DFT results

Formula; Space group; Theory; r2SCAN Fermi-surface spread of the superconducting gap Δ_k, including any spin-orbit correction [%]; Intrinsic London penetration depth from r²SCAN, with any correction for spin-orbit coupling [nm]; r2SCAN superconducting coherence length in the clean limit, including any spin-orbit correction [nm]; Product λ⟨ω²⟩ of EPC constant and mean square phonon frequency in r2SCAN, with any SOC correction [meV²]; ω_log (r2SCAN, with any SOC correction) [meV]; Clean-limit depairing current density [MA/cm²]
In; I4/mmm; r2SCAN meta-GGA; 36; 27; 230; 52; 5.0; 59